| Crystal | Symmetry | Method | Remark | Result |
|---|---|---|---|---|
| C4HfSiTa2 | P3m1, #156 | PET-OMat-S (machine-learned potential) | without LO-TO splitting | maximum zone-center phonon frequency (no LO-TO splitting) 714 cm-1 |
| Cu2GeSb2Sr | P-3m1, #164 | PET-MAD-S 1.6 (machine-learned potential) | - | C44 20.94 GPa; Poisson's ratio (Voigt–Reuss–Hill average) 0.385; polycrystalline longitudinal sound velocity 3.208 km/s; shear sound speed (polycrystalline) 1.388 km/s; θ_D^el 165.3 K |
| CsNa2PSe4 | I-42m | GGA-PBEsol | - | heat of formation -0.78 eV atom⁻¹ |
| NiAu4Cu3 | Pmmm | PBEsol+SOC | - | average DOS within approximately ±0.2 eV of the Fermi level 0.455 states/eV per atom |
| Co7Sn | Fm-3m | LAK | - | magnetic moment 1.54 Bohr magnetons per atom |
| AgLaO2 | R-3m, #166 | r²SCAN | - | Voigt–Reuss–Hill shear modulus 23.06 GPa; VRH Young's modulus 64.23 GPa; C11 151.2 GPa; C12 63.75 GPa; C13 70.20 GPa |
| CoHfMnRh | F-43m, #216 | PET-OMat-S (machine-learned potential) | - | Voigt–Reuss–Hill shear modulus 65.04 GPa; VRH Young's modulus 170.3 GPa; C11 208.5 GPa; C12 119.4 GPa; C44 83.85 GPa; Poisson's ratio (Voigt–Reuss–Hill average) 0.310 |
| Ag4Au4Si | I4/mmm, #139 | r²SCAN | - | calculated E_gap 0.00 eV |
| AuCa2P | R3m, #160 | LC-ωPBE+SOC | - | volume 27.5 Å³ per atom |
| Co2Si2Y | I4/mmm, #139 | PBEsol+SOC | - | calculated E_gap 0.00 eV |
| Ta2Mo3C2N3 | P3m1 | LDA | doubtful: it includes the strain energy of another functional's geometry | heat of formation -0.80 eV atom⁻¹ |
| CGd2N2O2 | P-3m1, #164 | GGA-PBEsol | - | volume 14.2 Å³ per atom |